Computed values

- missing O atom with 2 F atoms added, near the boundary of amorphous SiO₂ on amorphous InGaZnO₄, 0.3 Å into the amorphous SiO2 from interface 1: DFT (r2SCAN) (remark: one site in one model; a nearby site is lower; a lower state of another sort isn't counted; not checked against measurements) energy gained by binding 2 separate interstitial F atoms from 3.8 Å into a-SiO₂ (positive if bound), EF at the middle of the a-InGaZnO₄ band gap 3.84 eV, binding energy relative to 2 separated F interstitials 3.8 Å deep in amorphous SiO₂ (positive for binding), with the Fermi level at the a-InGaZnO₄ CBM 3.84 eV